| Crystal | Symmetry | Method | Cell volume per atom [Å^3/atom] |
|---|---|---|---|
| ordered Ga<sub>0.5</sub>Al<sub>0.5</sub>As<sub>0.5</sub>Sb<sub>0.5</sub> | R3m | PET-OMAD-S (machine-learned potential) | 25.9 |
| ordered Ta<sub>1.5</sub>Nb<sub>0.5</sub>O<sub>5</sub> | P4mm | PBE | 19.2 |